YSc2S3(10-10) surface [P-3m1], 12.9 Å thin film / HSEsol+SOC / mean density of states in a window of roughly ±0.2 eV centred on EF 0.405 states/eV per atom
LiTl2TiCl6 [P-3m1] / PET-OMat-S (machine-learned potential) / elastic stiffness coefficient c11 21.00 GPa / elastic stiffness coefficient c12 7.47 GPa / elastic stiffness coefficient c13 0.30 GPa / elastic stiffness coefficient c33 26.11 GPa / elastic stiffness coefficient c44 -0.79 GPa
Sc3RhGa3Si2(10-10) surface [P-62m], 22.6 Å thin film / HSE06 (remark: doubtful: it includes the strain energy of another functional's geometry) / surface formation energy 1.4 J/m2
YFBr2, atomically thin sheet / HSE06 / E_vac − E_CBM 3.2 eV